Computed values

| Formula | Space group | System | Theory | Change in total magnetization of the cell upon insertion of one B atom [Bohr magnetons] |
|---|---|---|---|---|
| ordered Hf₀.₅Zr₀.₅N | R3̄m, No. 166 | Bᵢ defect | r2SCAN meta-GGA | 0.00 |